DFT results

crystal, symmetry, system, measured, method, result
SnCuAg2, P21/m, -, -, MACE-MPA-0 (machine-learned potential), volume per atom 17.8 A^3/atom
TiSnBa2O6, Fm-3m, "substitutional Fe on the Ti site (Fe_Ti), 1 of 4 replaced", -, GGA-PBE, total spin moment m_s of the cell 4 Bohr magnetons; maximum local spin moment 3.061 Bohr magnetons
Zr2GeSiO8, I-4, -, -, GGA-PBE, volume per atom 10.4 A^3/atom
wurtzite AlN, P63mc, under +1% of biaxial strain in the (0001) plane, "unstrained AlN (wurtzite, P63mc): band gap 6.2 eV (298 K)", r2SCANh, computed widest DOS gap near the Fermi level E_F 5.421 eV; computed HOMO-LUMO energy gap ΔE_HL 5.421 eV